Compound  System  Functional  Remark  C_Q (e²qQ/h) of ¹¹⁵In [MHz]
amorphous In-Ga-Zn oxide (In:Ga:Zn = 3:1:2)  In atom (bonded to 5 O; 3.24 Å from the defect) at an O vacancy (charge +2; the missing O was bonded to 3 In and 1 Zn; nearest metals In at 2.4 Å, In at 2.4 Å, In at 2.4 Å, Zn at 2.9 Å and In at 3.2 Å)  LAK on r2SCAN geometries  such values missed their lab check, which had only other elements; a learned potential made the glass  -165